Computed values

Q: What does HSE give for intermetallic CsMnBi [P4/nmm] (with the lattice vectors of RbMnBi)?
A: The computed band gap is 1.2 eV.